Computed values

transition-state theory on PBE0-D3(BJ) run on gas-phase reaction SiMe3(NMe2) + NH3 → SiMe2(NH2)(NMe2) + CH4 (remark: not checked against measurements; the barrier from the reactants' complex may be much higher) finished: log10 of the pseudo-first-order rate coefficient (s⁻¹) at 200 °C under 100 Pa of the co-reactant = -20.4, log10 of the pseudo-first-order rate coefficient (s⁻¹) at 300 °C under 100 Pa of the co-reactant = -16.5, log10 of the pseudo-first-order rate coefficient (s⁻¹) at 400 °C under 100 Pa of the co-reactant = -13.7